Calculated properties

| Formula | Symmetry | Theory | Result |
|---|---|---|---|
| ordered Ba2Si0.5Ge0.5Te4 | #6 | GGA-PBEsol | E_f -1.0 eV/atom |
| RbKCsTiOF5 | Imm2 | SevenNet-l3i5 (machine-learned potential) | average volume per atom 22 Å³/atom |
| MgS | #186 | MACE-MPA-0 (machine-learned potential) | lowest optical-branch frequency at the BZ center (negative for an imaginary mode) 35.09 cm^-1 |
| NaCa2AlS4 | I-42m | LDA | calculated smallest direct gap 3.112 eV |